| formula | case | method | shortest distance from the molecule's O to the surface's Mo [Å] | minimum adsorbate–surface Mo–Mo distance [Å] | precursor Mo height relative to the top of the undisturbed layer (highest heavy atom) [Å] | adsorbate net charge from Bader analysis [e] |
|---|---|---|---|---|---|---|
| Mo (110), bare | MoO2Cl2 adsorbed on a full inhibitor layer of pinacolborane (bound by HBpin → BC6H12O2* + ½ H2; 2.6 per nm²), less one molecule per cell,, 1.54 nm² cell | r²SCAN+rVV10 | 2.06 | 2.32 | -3.4 | -2.34 |